Calculated properties

Formula, Case, Method, Largest Cl-W-O angle [degrees]
gaseous WOCl4⁺, "doublet, cation of: tetrachlorooxotungsten", ωB97X-D3(BJ), 105